First-principles data

r2SCAN run on nickel finished: average DOS within approximately ±0.2 eV of the Fermi level = 1.317 states/eV per atom, average Fermi velocity = 3.353 10⁵ m/s, spin polarization around the Fermi energy = -78.25 %, VRH shear modulus G = 107.0 GPa, isotropic Young's modulus in the Voigt–Reuss–Hill (VRH) scheme = 277.3 GPa, elastic stiffness c11 = 316.0 GPa [measured: shear modulus 80 GPa, Young's modulus 210 GPa (298 K), C11 250.8 GPa (single crystal, 298 K)]
PBEsol run on TiHfC2 [P4/mmm, no. 123] finished: average DOS within approximately ±0.2 eV of the Fermi level = 0.149 states/eV per atom, average Fermi velocity = 5.168 10⁵ m/s
LAK run on SnInAu4 [R3, no. 146] finished: average DOS within approximately ±0.2 eV of the Fermi level = 0.275 states/eV per atom
PBEsol run on GeIn2Te4, freestanding sheet, +0.75% biaxial strain in its plane finished: average DOS within approximately ±0.2 eV of the Fermi level = 0.232 states/eV per atom, energy relative to the unstrained structure = 0.870 meV per atom, average in-plane stress (tensile positive) = 0.751 N/m
revPBE run on AuInSn3 [Cc], +0.5% biaxial strain in the (100) plane finished: average DOS within approximately ±0.2 eV of the Fermi level = 0.441 states/eV per atom, avg. in-plane stress (+ = tension) = 0.321 GPa
revPBE run on IrCo2Ni [Pmm2] finished: average DOS within approximately ±0.2 eV of the Fermi level = 1.023 states/eV per atom, average Fermi velocity = 2.742 10⁵ m/s, spin polarization around the Fermi energy = -35.66 %, maximum site-projected spin moment = 1.941 μB
LDA run on AlVO3 [R3c, no. 161], no spin finished: average DOS within approximately ±0.2 eV of the Fermi level = 0.840 states/eV per atom, energy relative to the ferromagnetically initialized configuration = 411.1 meV per V atom
PBE run on VTiO4 [I-4m2, no. 119] finished: average DOS within approximately ±0.2 eV of the Fermi level = 0.547 states/eV per atom, spin polarization around the Fermi energy = 95.23 %, maximum site-projected spin moment = 0.786 μB
PBEsol run on Co3Fe [C2/m] finished: average DOS within approximately ±0.2 eV of the Fermi level = 0.949 states/eV per atom, average Fermi velocity = 3.003 10⁵ m/s, spin polarization around the Fermi energy = -54.83 %, maximum site-projected spin moment = 2.440 μB
PBEsol run on simple cubic elemental tin, at 2 GPa finished: average DOS within approximately ±0.2 eV of the Fermi level = 0.534 states/eV per atom, average Fermi velocity = 13.55 10⁵ m/s
PBEsol+SOC run on AuPt3 [Pm-3m, no. 221] finished: average DOS within approximately ±0.2 eV of the Fermi level = 0.981 states/eV per atom, average Fermi velocity = 3.882 10⁵ m/s
PBE run on Ru2TaTi [P4/mmm, no. 123], +4.5% shear strain between [100] and [001] finished: average DOS within approximately ±0.2 eV of the Fermi level = 0.772 states/eV per atom, average Fermi velocity = 3.224 10⁵ m/s, energy relative to the unstrained structure = 8.473 meV per atom, stress in shear = 3.968 GPa